DFT results

ScSeCl (space group F-43m)
functional: r²SCAN
lowest photon energy hν with α ≥ 10 μm⁻¹: 2.537 eV
spectral reflectance at 589 nm: 28.54 %
index of refraction at 589 nm: 3.293
extinction coefficient k at 589 nm: 0.056
index of refraction at 193 nm: 1.945
extinction coefficient k at 193 nm: 0.982

L21 ZrPd$_{2}$In
functional: HSE12
softest optical mode frequency at q = 0 (negative if unstable): 68.56 cm⁻¹

SnMgSe2 (space group P63mc), +1.6% uniaxial strain along [1-100], other dimensions held
functional: r²SCAN+rVV10
average nearest-neighbor distance ⟨d$_{NN}$⟩: 2.640 Å
shortest Mg–X distance (X in the first shell): 2.547 Å
longest Mg–neighbour distance in the first coordination sphere: 2.653 Å

Hf3ZrIn2C2 (space group P3m1)
functional: MACE-MPA-0 (machine-learned potential)
bulk modulus: 134 GPa

Pb$_{2}$Cd$_{2}$S$_{3}$Se (space group R$\bar{3}$m)
functional: HSE06
formation energy from the elements: -0.59 eV atom⁻¹

LiCd$_{2}$InSe$_{2}$S$_{2}$ (space group Fmm2)
functional: PBEsol
m$_{h}$* (harmonic average over directions): 0.376 mₑ
Hill shear modulus: 15.48 GPa
VRH Young's modulus: 41.57 GPa
isotropic Poisson ratio (VRH): 0.343
aggregate compressional wave velocity V$_{P}$: 3.716 km/s

Mg$_{2}$YCu$_{2}$ (space group I4/mmm)
functional: HSE06
bulk modulus: 61 GPa

Sr$_{2}$Rh$_{3}$Zn (space group R$\bar{3}$m)
functional: LDA
mean atomic volume: 18.0 Å³ per atom

NaCuMgSnSe$_{4}$ (space group I$\bar{4}$)
functional: r²SCAN
softest optical mode frequency at q = 0 (negative if unstable): 52.35 cm⁻¹

ZnGa$_{2}$SnAs$_{4}$ (space group I$\bar{4}$2m)
functional: PBEsol
Hill shear modulus: 37.20 GPa
VRH Young's modulus: 93.65 GPa
C11: 98.04 GPa
C12: 48.28 GPa
C13: 47.48 GPa
C33: 99.46 GPa

Zr6Ta3Ir2Rh (space group Cmmm), +0.75% biaxial strain in the (100) plane
functional: SG4
mean atomic volume: 18.6 Å³ per atom

Pb$_{6}$SSe$_{3}$Te$_{2}$ (space group Pmm2)
functional: LDA
mean atomic volume: 28.3 Å³ per atom